Calculated properties

Within ωB97X-D3(BJ), the transition state of the gas-phase reaction Al(CH3CH(CH3)O)(CH3)2 + cyclo[CH2SiH2CH2SiH2] → Al(CH2SiH2CH2SiH2CH3)(CH3CH(CH3)O)(CH3) (singlet path; second reactant: a molecular model of a carbosilane ring of two Si; surface modeled: a low-k organosilicate) (remark: another of the model's groups binds in the highest saddle, which may lie too low) is found to have a distance between the Al and C atoms of the bond being broken of 2.05 Å, a MBO(Al–C) for the breaking bond of 0.64, a distance between the Si and C atoms of the bond being broken of 2.26 Å, a MBO(Si–C) for the breaking bond of 0.48, a length of the forming Al–C bond of 2.07 Å and a MBO of the forming Al–C bond of 0.62. Within ωB97M-V//r2SCAN+rVV10 with a CCSD(T) cluster correction, the etch step (*NH)3SiF + HF(g) + H2O(g) → (*NH)2SiF2 + *NH2 + H2O(g) (HF breaking the Si-N back bond, with H2O as the proton's relay; NH in place of three of the site's O neighbours) on α-cristobalite SiO2(101) with 4.9 single silanols per nm² (1.63 nm² cell) (remark: not checked against measurements) is found to have an E$_{ads}$ of both molecules together before reaction (negative if bound) of -1.14 eV and a reaction energy from the separated reactants to the adsorbed products, before desorption of -1.00 eV. Within LAK on r2SCAN geometries, an In atom (bonded to 5 O; 2.69 Å from the defect) at interstitial H (charge +1; as a hydroxyl; nearest metals Zn at 2.4 Å, In at 2.6 Å, In at 2.7 Å, Zn at 2.8 Å and Ga at 2.9 Å) in amorphous In-Ga-Zn oxide (In:Ga:Zn = 2:2:1) (remark: such values missed their lab check, which had only other elements; a learned potential made the glass) is found to have a ¹¹⁵In quadrupolar coupling constant C_Q of -154 MHz. Si–O scission in Si(CH$_{3}$)$_{3}$-OSi(CH$_{3}$)$_{3}$ by OH⁻(aq) (extra explicit waters: 3, etchant: 1 M, mechanism: associative) was studied in ωB97M-V/SMD//B3LYP-D4 (remark: this method missed its lab check), where its maximum Gibbs energy rise from the reactants or any minimum to a later transition state at 25 °C equals 82.6 kJ mol⁻¹, its log10 k (Eyring, per bond, k in s⁻¹, 25 °C, 1 M etchant) equals -1.7 and its base-10 logarithm of the second-order rate constant per bond in L/(mol·s) from the Eyring equation at 25 °C and infinite dilution equals -1.7. Within transition-state theory on r2SCAN+rVV10 (no better than guessing on published processes), the initial uptake of MoO2Cl2 after the inhibitor (dimethylamino)trimethylsilane (100 Pa; a full layer wherever it stays) on bare Mo(110) versus AlN(0001), with NH2 on three in four of the top Al atoms and NH3 on the rest (precursor at 10 Pa) (remark: this method missed its lab check on sticking probabilities; first steps on ideal surfaces, not a film's selectivity; the limits are for a further step that takes 1 s or no time; this approach missed its lab check on selectivity; uptake on AlN is rough; uptake on Mo(110) may be too high) is found to have a lower limit of the common logarithm of the Mo(110)-to-AlN uptake-rate ratio at 250 °C of 2.1, a lower limit of the common logarithm of the Mo(110)-to-AlN uptake-rate ratio at 400 °C of 2.9, a lower limit of the common logarithm of the Mo(110)-to-AlN uptake-rate ratio at 550 °C of 3.4, a maximum log10 ratio of uptake rates, Mo(110) over AlN, at 250 °C (upper bound) of 5.4, a maximum log10 ratio of uptake rates, Mo(110) over AlN, at 400 °C (upper bound) of 5.5 and a maximum log10 ratio of uptake rates, Mo(110) over AlN, at 550 °C (upper bound) of 5.5. a single interstitial K atom in a-CaMgSi$_{2}$O$_{6}$ (charge: +1, configurational average over supercells) was studied in PBEsol on r2SCAN geometries (remark: not checked against measurements; a learned potential made the glass), where its migration energy barrier to a distance of 10 Å, referenced to the lowest site equals 2.12 eV. Within ωB97M-V/C-PCM//B3LYP-D4, the aqueous cleavage of the Ge-Si bond of GeH2(SiH3)-SiH3 (a cluster model of SiGe) by H3PO4 (3 further explicit waters, etchant at 1 mol/L, direct path with no adduct) (remark: this method missed its lab check; ωB97M-V's barriers for Ge and SiGe are far above those from measured etch rates) is found to have a maximum Gibbs energy rise from the reactants or any minimum to a later transition state at 25 °C of 193.9 kJ mol⁻¹ and a log10 k (Eyring, per bond, k in s⁻¹, 25 °C, 1 M etchant) of -21.2. Within ωB97M(2) with measured sublimation enthalpies, the reaction Co(acac)2(g) + H2(g) → Co(s) + 2 CH3CCH(g) + C2H4(g) + 2 CO(g) + 2 H2O(g) (acac: acetylacetonate) (remark: the same calculation in ωB97M-V missed its lab check) is found to have a ΔH$_{rxn}$(298 K) of 5.17 eV. The reaction MoCl5 → MoCl4* + Cl* at a full inhibitor layer of 1,2-ethanedithiol (bound by ethanedithiol → C2H4* + 2 S* + H2; 2.0 per nm²), less one molecule per cell, on bare W(110) (1.48 nm² cell, gas at 10 Pa) was studied in transition-state theory on rev-vdW-DF2//r2SCAN+rVV10 (remark: not checked against measurements; the inhibitors move aside, over an unknown barrier; with estimated vibrations), where its Arrhenius activation energy of the reaction from the adsorbed state at 400 °C equals 0.39 eV, its log10 of the rate constant from the adsorbed state in s⁻¹ at 400 °C equals 10.3, its log10(k_−1/s⁻¹) for the reverse step at 400 °C equals 4.2 and its base-10 logarithm of the reactive sticking coefficient, 400 °C equals 0.0. the homogeneous gas reaction IrF$_{6}$ + SiCl$_{2}$ → Ir(SiCl$_{2}$F)F$_{5}$ (bond insertion) was studied in ωB97M-V//ωB97X-D3(BJ) (remark: this method missed its lab check on transition metals' reaction enthalpies; a species has a lower, rearranged form; strong spin-orbit coupling is left out), where its H(products) − H(reactants) at 298 K equals -328.6 kJ mol⁻¹, its reaction Gibbs free energy (T = 100 °C, p = 1 bar) equals -276.4 kJ mol⁻¹, its reaction Gibbs free energy (T = 200 °C, p = 1 bar) equals -261.3 kJ mol⁻¹, its reaction Gibbs free energy (T = 300 °C, p = 1 bar) equals -246.2 kJ mol⁻¹ and its reaction Gibbs free energy (T = 400 °C, p = 1 bar) equals -231.1 kJ mol⁻¹. A full inhibitor layer of diethyl sulfide (bound by Et2S → C2H5S* + C2H5*) on clean Ru(0001) (1.57 nm² supercell, coverage of 2.5 molecules/nm²) was studied in r2SCAN+rVV10 (remark: this form may be reached only by further steps), where its electronic work function (eWF) equals 2.96 eV. Within G0W0@r2SCAN + r2SCAN+rVV10 relaxation energies, Sn on Zn's site in ZnTe (space group F-43m) (remark: spin-orbit coupling matters here, and is left out; a charge may not be stable; not converged with the cell's size; not checked against measurements) is found to have a (0/2-) charge transition level above the VBM of 2.55 eV. Within r2SCAN on HSE06 geometries, interstitial N in alpha-Al2O3 (space group R-3c) (charge +1, spin 1, about C1 symmetry, nucleus: O with 4 Al at 1.89 to 1.99 Å, 2.47 Å from the atom with the most spin) (remark: a lower, rearranged state exists; the ground state is unsure) is found to have a ¹⁷O quadrupole coupling constant of 2.46 MHz and a Voronoi spin population of the atom of 0.040 electrons. Within r²SCAN, an O atom (bonded to 2 Ga and 1 Zn; 2.57 Å from the defect) at an O vacancy holding two H (charge 0; as two H on metals; the missing O was bonded to 1 In, 1 Ga and 1 Zn; nearest metals Zn at 2.6 Å, In at 2.6 Å, Ga at 2.7 Å, Zn at 2.9 Å and Zn at 3.2 Å) in low-density non-crystalline InGaZnO$_{4}$ (mass density 5.53 g/cm³) (remark: such values missed their lab check; a learned potential made the glass) is found to have a ¹⁷O quadrupolar coupling constant C_Q of 5.38 MHz and a quadrupolar asymmetry parameter η$_{Q}$ of 0.17. Within r²SCAN, an extra Ru atom in porous organosilicate glass (SiCOH) with two methyl groups to three Si (charge +1, mean over cells' lowest sites) (remark: the glass is a bond-switching model) is found to have a Bader effective charge of Ru, positive for electron loss of 0.78 e and a total magnetic moment of 3 μ_B. Within HSE06, a near-interfacial (V_O + H) defect in the a-Al$_{2}$O$_{3}$/bixbyite In$_{2}$O$_{3}$(001) heterostructure (in the amorphous Al$_{2}$O$_{3}$, 1.2 Å away from interface 1) (remark: one site in one model; one charge is only metastable; the passivant doesn't stay bonded at the defect; includes a wider rearrangement of the stack; its depth differs with its charge; this method missed its lab check) is found to have an ε(+3/+1) relative to the valence band maximum of bixbyite In$_{2}$O$_{3}$ of 3.10 eV.